Computed values

SrZn2Sb2 (P-3m1) / r²SCAN+rVV10 / plasmonic FOM (−Re ε/Im ε) at 300 nm 0.26
SnSbTe (P-3m1) / r²SCAN / plasmonic FOM (−Re ε/Im ε) at 300 nm 0.61 / reflectivity R(λ = 300 nm) 61 % / light transmittance τv of a layer of thickness 10 nm under daylight illumination 22 % / difference in reflectivity between polarization directions at a wavelength of 300 nm 1 points